the gas-phase protolysis SiCl3F + HCl → SiCl4 + HF / ωB97X-D3(BJ) / S(TS) − S(separated reactants) at 298 K and 1 bar on the singlet spin surface: -139.1 J/(mol K) / ZPE(TS) − ΣZPE(isolated reactants) for the singlet path: -0.6 kJ/mol
Ni(dmap)2 + OH → Ni(CH3N(CH2)CH2CH(CH3)O)(dmap) + H2O in the gas phase, dmap: 1-dimethylamino-2-propoxide / ωB97X-D3(BJ) (ωB97X-V for some structures) / activation entropy at 298 K and 1 bar relative to the separated reactants on the doublet surface: -138.0 J/(mol K) / ZPE contribution to ΔH‡ relative to the separated reactants on the doublet surface: -1.7 kJ/mol
gas-phase reaction Ge(OMe)4 → GeH(OMe)3 + HCHO / PBE0-D3(BJ) (remark: not checked against measurements) / entropy of activation at 298 K and 1 bar (one step): -6 J/(mol K)
gas-phase reaction GeH4 + H2O2 → GeH3OOH + H2 / ωB97X-D3(BJ) / S(TS) − S(separated reactants) at 298 K and 1 bar on the singlet spin surface: -126.7 J/(mol K) / ZPE(TS) − ΣZPE(isolated reactants) for the singlet path: -6.9 kJ/mol